{"formula": "cubic AlAs", "sg": "F-43m", "case": "substitutional As on the Al site at the Al-core 90° Shockley partial, Burgers vector 1/6⟨112⟩, line along ⟨110⟩, glide plane (111), core structure: glide set, with the double-period reconstruction, one defect per 16.1 Å of line", "xc": "r2SCAN meta-GGA", "shortest bond length of As at the dislocation core in the +2 charge state [Å]": 2.46, "q_Löwdin(As) at the dislocation core, defect charge q = +2 [e]": 0.18, "distance of the lowest-energy site from the dislocation core centre, charge state +2 [Å]": 1.1, "excess Voronoi volume, in the undecorated dislocation core, of the lowest-energy site for defect charge +2 [%]": 1.8}
{"formula": "cubic InP", "sg": "F-43m", "case": "arsenic on the phosphorus sublattice at the In-core 30° Shockley partial dislocation, Burgers vector 1/6⟨112⟩, line along ⟨110⟩, glide plane (111), core structure: glide set, with its core atoms paired along the line, one defect per 16.7 Å of line", "xc": "r2SCAN meta-GGA", "shortest bond length of As at the dislocation core in the 0 charge state [Å]": 2.61, "q_Löwdin(As) at the dislocation core, defect charge q = 0 [e]": -0.27, "distance of the lowest-energy site from the dislocation core centre, charge state 0 [Å]": 3.6, "excess Voronoi volume, in the undecorated dislocation core, of the lowest-energy site for defect charge 0 [%]": 3.9}